Computed values

CLa$_3$Sb (Pm$\bar{3}$m)
functional: WC
density of states within about 0.4 eV of the Fermi level: 0.749 states/eV per atom

AsIrZr (Imm2)
functional: r²SCAN
density of states within about 0.4 eV of the Fermi level: 0.378 states/eV per atom

BaIrNiAs2 (I-4m2), neutral Ba vacancy, 25-atom cell
functional: r²SCAN
density of states within about 0.4 eV of the Fermi level: 0.738 states/eV per atom

Hf$_3$Se$_4$Te$_4$Ti (P3m1)
functional: r2SCAN+D3(BJ)-ATM
density of states within about 0.4 eV of the Fermi level: 0.303 states/eV per atom

Co$_2$Ni$_3$Si$_{10}$ (I4/mmm), germanium dopant on a silicon site (site 1 of 3), with 5% germanium
functional: HSE
density of states within about 0.4 eV of the Fermi level: 0.129 states/eV per atom

Y3RhGe3 (P-1)
functional: GGA-PBEsol
density of states within about 0.4 eV of the Fermi level: 0.565 states/eV per atom

In$_5$Pt(100) surface (P2$_1$/m), d$_{slab}$ = 12.5 Å
functional: HISS
density of states within about 0.4 eV of the Fermi level: 0.326 states/eV per atom

B$_2$Nb$_3$ (P4/mbm), zinc dopant on a niobium site (12-fold site), site fraction 1/18
functional: r²SCAN
density of states within about 0.4 eV of the Fermi level: 0.315 states/eV per atom